According to r2SCAN, SnNiPd [P4/nmm] has a density of states within about 0.2 eV of the Fermi level of 0.254 states/eV per atom.
According to HISS, AlCuNiNb [P63mc] (same cell size and shape as ZrNiCuAl) has a density of states within about 0.2 eV of the Fermi level of 0.350 states/eV per atom.
According to MS0, ordered SnSSe0.5Te0.5 [P3m1] ([1-100] axis strained uniaxially by +0.5%) has a density of states within about 0.2 eV of the Fermi level of 0.189 states/eV per atom.
According to r2SCAN+rVV10, La2NiSn3 [Pmm2] (on the lattice of La2NiGe3) has a density of states within about 0.2 eV of the Fermi level of 0.464 states/eV per atom.
According to SCAN, InCuAgY [F-43m] (same cell size and shape as ScAgCuIn) has a density of states within about 0.2 eV of the Fermi level of 0.289 states/eV per atom and a mean Fermi velocity of 7.803 10⁵ m/s.
According to HISS, YZnP [P-6m2] (on the lattice of YCuP) has a density of states within about 0.2 eV of the Fermi level of 0.102 states/eV per atom.
At the r2SCAN+rVV10 level, NiRu5 [P-6m2] (under an applied pressure of 20 GPa) shows a density of states within about 0.2 eV of the Fermi level of 0.842 states/eV per atom.
At the r2SCAN level, In3GaP2Sb2 [C2/m] shows a density of states within about 0.2 eV of the Fermi level of 0.397 states/eV per atom.